{"compound": "monoclinic Sn4MgZnO6", "space_group": "Pm, #6", "method": "DD-RSH-CAM", "optical absorption threshold at 10 per micron [eV]": 2.595, "optical reflectivity at a wavelength of 589 nm [%]": 19.31, "refractive index at 589 nm": 2.568, "extinction coefficient at 589 nm": 0.000, "refractive index at 193 nm": 1.659, "extinction coefficient at 193 nm": 0.997}